Calculated properties

When a free-standing (110) film of 6 cation layers cut from tetragonal (P42/nmc) Hf0.5Zr0.5O2 (indexed on a 3.6 × 3.6 × 5.2 Å cell, Hf and Zr in alternate planes, with 2 × (O added as a peroxide) on each face per 26 Å² cell) is calculated with r²SCAN+rVV10 (remark: not checked against measurements; only metastable; rough), the triplet energy relative to the singlet is 3.2 eV.
When adsorbed HBr on bare Au(111) (undissociated, 0.86 molecules/nm²) is calculated with r²SCAN+rVV10 (remark: this method missed its lab check; the real surface's reconstruction is left out), the binding energy to the surface (negative if bound) is -0.33 eV.
When NH3(a) → NH2(a) + H(a) on Ru(0001) precovered with 1.3 1,5-COD/nm² (1.59 nm² cell, cod: 1,5-cyclooctadiene) is calculated with rev-vdW-DF2 (remark: this method missed its lab check on clean surfaces' barriers; any barrier to entering the layer is left out), the saddle-point energy with respect to the gaseous reactant is 0.24 eV.
We ran harmonic transition-state theory on r²SCAN+rVV10//rev-vdW-DF2 on the reaction Rh(CH2CHCH2)(CO)2* → Rh(CH2CCH2)(CO)2* + H* on Si-terminated MnP-type RhSi(011) (axes b < a < c) precovered with 12.6 Si per nm² (1.58 nm² cell) (remark: the same calculation in rev-vdW-DF2 missed its lab check on clean surfaces' barriers; the barrier may be too high, as the path starts above the reactants' lowest state; the search may have missed a lower arrangement of the layer; may be too fast, as any rise to the separated fragments isn't counted) and found that its log₁₀ of the surface reaction probability per collision from the gas phase at 300 °C is -2.7.